DFT results

crystal & system & method & remark & core-level Ba 3d binding-energy shift (relative to Ba on Hf's site at charge -2) [eV] & initial-state part of the Ba 3d shift (relative to Ba on Hf's site at charge -2) [eV] & final-state (screening) part of the Ba 3d shift (relative to Ba on Hf's site at charge -2) [eV] \\
\hline
monoclinic hafnia & (Ba$_{\mathrm{Hf}}$–H$_{\mathrm{i}}$) defect complex, charge -3, on the O site with 3 Hf at 2.04 to 2.14 Å, atom: Ba with 7 O at 2.37 to 2.70 Å and 1 H at 2.57 Å, part of the defect & r2SCAN ΔSCF & such values missed their lab check, which had only other elements & -0.01 & 0.05 & -0.06 \\